monoclinic hafnium(IV) oxide, As on the O site, O sublattice position coordinated by 3 Hf atoms, mean separation 2.08 Å, total spin magnetization 1 μB (charge state +2), 0 μB (charge state +1), metastable state of the +1 defect by HISS (remark: it has rearranged away from the named sites; one charge is never the lowest (negative U); such values missed their lab check) -> vertical transition energy for radiative electron capture, initial charge state +2 2.30 eV, vertical defect-to-conduction-band transition energy, initial charge +1 4.27 eV
beta-trisilicon tetranitride, N monovacancy, N sublattice position coordinated by 3 Si atoms, mean separation 1.74 Å, total spin magnetization 1 μB (charge state 0), 0 μB (charge state -1), metastable state of the 0 defect by HISS (remark: such values missed their lab check) -> vertical transition energy for radiative electron capture, initial charge state 0 1.94 eV, vertical defect-to-conduction-band transition energy, initial charge -1 4.14 eV, vertical photoluminescence energy for hole capture at charge -1 2.49 eV, optical ionization energy (vertical) for hole detrapping from charge 0 4.68 eV
wurtzite GaN [P63mc], Si on Ga's site next to a vacancy of N, net spin 1 μB at charge +3 and 0 μB at charge +2, in a metastable form at charge +3 by HISS (remark: one charge is never the lowest (negative U); the pair isn't bound at some charges; such values missed their lab check) -> vertical transition energy for radiative electron capture, initial charge state +3 2.45 eV, optical ionization energy (vertical) for hole detrapping from charge +3 1.61 eV
4H-carborundum, Pt on the Si site, at the h site of Si, total magnetic moment 0 μ_B for q = +2 and 1 μ_B for q = +1 by DD-r2SCAN (remark: such values missed their lab check) -> vertical transition energy for radiative electron capture, initial charge state +2 2.51 eV, vertical defect-to-conduction-band transition energy, initial charge +1 3.09 eV, vertical photoluminescence energy for hole capture at charge +1 0.41 eV, optical ionization energy (vertical) for hole detrapping from charge +2 0.99 eV